formula	symmetry	method	enthalpy of formation [eV atom⁻¹]
SnGe5Se2Te4	Cm	DFT-PBEsol	-0.17